Simulation summary

r²SCAN+rVV10 gives the 180° domain wall on (010) in polar orthorhombic (Pca21) HfO2 (with the tetragonal pattern kept and the polar layers in register, strained across the polar axis by -1.5% along a and 0% along b) an average length of the bonds formed by Hf within a ferroelectric domain of 2.136 Å, an average length of the bonds formed by Hf at the domain boundary of 2.151 Å and a mean bond length about Hf atoms at the energy maximum along the wall-migration path of 2.174 Å. r²SCAN+rVV10 predicts that the 180° domain wall on (010) in polar orthorhombic (Pca21) Hf0.5Zr0.5O2 (with the tetragonal pattern kept and the polar layers shifted by half a cell, cations ordered in planes that alternate along c, at +2% biaxial strain across the polar axis) has an average length of the bonds formed by Hf within a ferroelectric domain of 2.164 Å, an average length of the bonds formed by Zr within a ferroelectric domain of 2.180 Å, an average length of the bonds formed by Hf at the domain boundary of 2.206 Å, an average length of the bonds formed by Zr at the domain boundary of 2.216 Å, a mean bond length about Hf atoms at the energy maximum along the wall-migration path of 2.145 Å and a mean bond length about Zr atoms at the energy maximum along the wall-migration path of 2.163 Å.